diamond-cubic Ge (Fd-3m), interstitial C, charge +1, 1 unpaired electron, no free-carrier scattering, 1e20 defects/cm³
functional: HSE06 (partly with r2SCAN force constants) + T-matrix and Boltzmann transport
remark: the same calculation in r2SCAN missed its lab check on dopants that give free carriers; leaves out scattering by the defect's spin or reorientation; rough, as its electronic state depends on the k-points
mean phonon-defect scattering rate (0.5 THz): 0.099 ns⁻¹
mean phonon-defect scattering rate (1 THz): 2.3 ns⁻¹
mean phonon-defect scattering rate (1.5 THz): 37 ns⁻¹
mean phonon-defect scattering rate (2 THz): 82 ns⁻¹
mean phonon-defect scattering rate (3 THz): 44 ns⁻¹
mean phonon-defect scattering rate (4 THz): 39 ns⁻¹

c-Si, point defect Ta_Si, q = +1, Ta relaxed off-site, no electron–phonon scattering, defect density 1e20 cm⁻³
functional: PBEsol (partly with r2SCAN force constants) + T-matrix and Boltzmann transport
remark: the same calculation in r2SCAN missed its lab check on dopants that give free carriers; from a small supercell, whose images affect the defect strongly
mean phonon-defect scattering rate (1 THz): 1.7 ns⁻¹
mean phonon-defect scattering rate (1.5 THz): 18 ns⁻¹
mean phonon-defect scattering rate (2 THz): 320 ns⁻¹
mean phonon-defect scattering rate (3 THz): 190 ns⁻¹
mean phonon-defect scattering rate (4 THz): 150 ns⁻¹
mean phonon-defect scattering rate (6 THz): 150 ns⁻¹